Simulation summary

trigonal potassium thallium oxide KTlO₂ (P3̄m1), with the lattice vectors of KInO₂; SCAN0; calculated band gap 3.3 eV